Simulation summary

1. amorphous InGaZnO4 of low density (5.24 g/cm³), In atom (bonded to 4 O; 3.07 Å from the defect) at interstitial H (charge +1; as a hydroxyl; nearest metals Ga at 2.5 Å, Ga at 2.6 Å, Zn at 2.6 Å, In at 2.7 Å and Ga at 2.9 Å): r²SCAN (remark: not checked against measurements; a learned potential made the glass; without the cell's charged background, about 0.2 eV higher per unit of positive charge; with the core hole its sign may differ) initial-state In 1s core-level binding energy shift relative to the In average in the defect-free film 0.13 eV, change in the atom's initial-state In 1s binding energy on introducing the defect -0.04 eV